{"compound": "product complex of the gas-phase oxygen transfer MoCl4 + N2O → MoOCl4 + N2", "system": "spin multiplicity 3", "method": "ωB97X-D3(BJ)", "length of the N–O bond that is cleaved in the reaction [Å]": 3.24, "Mayer bond order for the nitrogen–oxygen bond that undergoes cleavage in the reaction": 0.00, "Mo–O distance (bond formed in the reaction) [Å]": 1.63, "Mo–O Mayer BO (bond made in the reaction)": 2.16}
{"compound": "diamond cubic Si", "space_group": "Fd-3m", "system": "Se on Si's site, charge +1, 1 unpaired electron, no free-carrier scattering, 1e20 defects/cm³", "method": "HSE06 (partly with r2SCAN force constants) + T-matrix and Boltzmann transport", "remark": "the same calculation in r2SCAN missed its lab check on dopants that give free carriers; leaves out scattering by the defect's spin or reorientation; from a small supercell, whose images affect the defect strongly", "⟨τ_ph-def⁻¹⟩ at 1 THz [ns⁻¹]": 0.32, "⟨τ_ph-def⁻¹⟩ at 1.5 THz [ns⁻¹]": 1.9, "⟨τ_ph-def⁻¹⟩ at 2 THz [ns⁻¹]": 8.5, "⟨τ_ph-def⁻¹⟩ at 3 THz [ns⁻¹]": 230, "⟨τ_ph-def⁻¹⟩ at 4 THz [ns⁻¹]": 150, "⟨τ_ph-def⁻¹⟩ at 6 THz [ns⁻¹]": 140}
{"compound": "Sr-doped rock-salt MgO (4 Sr replacing Mg in 16 formula units)", "system": "stress-free P1 structure, one SQS configuration, axes of the pseudocubic cell with a ≤ b ≤ c", "method": "r2SCAN+rVV10", "remark": "this method missed its lab check; the cell is polar, so this may be a frozen ferroelectric's response", "soft-mode frequency along the a axis [1/cm]": 64, "soft-mode frequency (E ∥ b) [1/cm]": 64, "soft TO mode frequency for E ∥ c [1/cm]": 88, "soft-mode fraction of the ionic dielectric constant along a": 0.53, "relative contribution of the soft mode to the lattice dielectric constant along b": 0.28, "soft-mode fraction of the ionic dielectric constant along c": 0.19}
{"compound": "CH3CO* dissociation into CH3* and CO* on W(110)", "method": "harmonic transition-state theory on rev-vdW-DF2", "remark": "this method missed its lab check on barriers", "log₁₀ of the forward rate constant k_f (s⁻¹) at 200 °C": -1.8, "log₁₀ of the forward rate constant k_f (s⁻¹) at 300 °C": 0.9, "log₁₀ of the forward rate constant k_f (s⁻¹) at 400 °C": 2.8, "base-10 logarithm of the per-site reverse rate constant in s⁻¹ at 300 °C and unit coverages": 0.4}
{"compound": "gas-phase reaction B(OtBu)3 + H2O → B(OH)(OtBu)2 + tBuOH", "method": "ωB97M-V//PBE0-D3(BJ)", "remark": "not checked against measurements", "ΔrH(298 K) [kJ mol⁻¹]": 1.9, "ΔG_rxn at 298 K and 1 bar [kJ mol⁻¹]": -11, "ΔG_rxn at 500 K and 1 bar [kJ mol⁻¹]": -22, "ΔG_rxn at 700 K and 1 bar [kJ mol⁻¹]": -33}
{"compound": "gaseous Si2HCl5", "system": "name: pentachlorodisilane", "method": "ωB97M-V//ωB97X-D3(BJ)", "remark": "not checked against measurements", "first VDE of the corresponding monoanion [eV]": 2.47}
{"compound": "monoclinic HfO2", "space_group": "P21/c", "system": "Si on Hf's site next to interstitial N, charge 0, spin 1/2, about C1 symmetry, nucleus: O with 1 N at 1.33 Å and 2 Hf at 2.14 to 2.15 Å, 1.33 Å from the atom with the most spin", "method": "hybrid DFT (HSE06)", "remark": "this charge is never the stable one", "isotropic part of the ¹⁷O hyperfine tensor [MHz]": -13.8, "anisotropic ¹⁷O hyperfine coupling constant b (A∥ = a + 2b) [MHz]": -32.5, "Voronoi atomic spin population ρ [electrons]": 0.178, "s-orbital spin population in the atom's PAW sphere [electrons]": 0.002, "local p-channel spin population (PAW-sphere projection) [electrons]": 0.137}
{"compound": "reaction step from RuOF4* and Si(CH3)3* to RuOF3* and SiF(CH3)3* on the Ru(0001) facet", "method": "RPBE//rev-vdW-DF2", "remark": "this method puts whole depositions too far uphill", "surface reaction energy ΔE, each adsorbate in its own cell [eV]": -1.50}
{"compound": "bare TiN(100) slab", "system": "inhibitor layer of 1-hexyne (bound by BuCCH → C6H9* + ½ H2), in-plane cell area 1.78 nm²", "method": "RPBE//r2SCAN+rVV10", "remark": "r2SCAN+rVV10 missed its lab check on layers' densities and losses; its electronic state is in doubt", "reaction energy per added molecule from 0 to 0.6 per nm² [eV]": 0.30, "reaction energy per added molecule from 0.6 to 1.1 per nm² [eV]": 0.50, "reaction energy per added molecule from 1.1 to 1.7 per nm² [eV]": 0.28, "reaction energy per added molecule from 1.7 to 2.2 per nm² [eV]": 0.73, "reaction energy per added molecule from 2.2 to 3.4 per nm² [eV]": 0.93, "reaction energy per added molecule from 3.4 to 3.9 per nm² [eV]": -0.33}
{"compound": "polar orthorhombic (Pca21) Hf0.5Zr0.5O2 with Zn on 3.12% of the cation sites and compensating vacancies on 1.56% of the O sites", "system": "(001) film at -2% biaxial strain, one quasi-random Zr16Hf15ZnO63 cell", "method": "DFT (r2SCAN)", "remark": "not checked against measurements", "average clamped static dielectric constant": 22.6, "κ along the surface normal of the film (static, fixed strain)": 25.7, "direction-averaged optical permittivity": 4.85, "static dielectric constant along the long a axis at fixed strain": 19.3, "constant-strain static dielectric constant, b-axis component": 22.9, "ε_33^S (static, polar axis c)": 25.7}
{"compound": "the gas-phase reaction B(NMe2)2(OH) → B(NMe2)2 + OH", "method": "a collision-limit estimate on CCSD(T)//PBE0-D3(BJ)", "remark": "not checked against measurements", "common logarithm of an upper bound on the high-pressure-limit rate constant in s⁻¹ at 200 °C": -46.2, "common logarithm of an upper bound on the high-pressure-limit rate constant in s⁻¹ at 300 °C": -34.9, "common logarithm of an upper bound on the high-pressure-limit rate constant in s⁻¹ at 400 °C": -27.0}
{"compound": "YF3(010)", "system": "reaction Y* + F* + CH4(g) → Y(CH3)* + HF(g) at a top Y atom (originally bonded to 8 F), 1.66 nm² cell", "method": "ωB97M-V//r2SCAN+rVV10", "remark": "not checked against measurements", "reaction energy of the ligand's uptake [eV]": 2.91}
{"compound": "CCHCHCHCHCO* dissociation into CHCHCHCHC* and CO* on Rh(111)", "method": "RPBE//rev-vdW-DF2", "remark": "not checked against measurements", "surface reaction energy ΔE, each adsorbate in its own cell [eV]": -0.84}
{"compound": "zinc-blende GaP", "system": "vanadium on the Ga site, neutral defect with 2 unpaired electrons, concentration 1 × 10²⁰ cm⁻³", "method": "PBEsol (partly with r2SCAN force constants) + T-matrix and Boltzmann transport", "remark": "the same calculation in r2SCAN missed its lab check; leaves out scattering by the defect's spin or reorientation; from a small supercell, whose images affect the defect strongly", "suppression of the phonon thermal conductivity at 300 K [%]": 41, "thermal resistivity increment ΔW (300 K) [m K/kW]": 7.2}
{"compound": "removal of one bromine atom from an isolated WClBr3 molecule to leave WClBr2", "method": "CCSD(T)//ωB97X-D3(BJ)", "remark": "not checked against measurements", "BDE at 0 K [eV]": 3.17}
{"compound": "reaction SiH2Cl2* → SiH2Cl* + Cl* on Si-terminated ZrSi2(021) (axes c < a < b)", "method": "harmonic transition-state theory on r2SCAN+rVV10//rev-vdW-DF2", "remark": "the same calculation in rev-vdW-DF2 missed its lab check on barriers; DFT didn't follow the whole path", "log₁₀ of the forward rate constant k_f (s⁻¹) at 200 °C": 10.1, "log₁₀ of the forward rate constant k_f (s⁻¹) at 300 °C": 10.5, "log₁₀ of the forward rate constant k_f (s⁻¹) at 400 °C": 10.7, "base-10 logarithm of the per-site reverse rate constant in s⁻¹ at 300 °C and unit coverages": -3.8, "log10 of the reactive sticking probability at 300 °C": -2.1}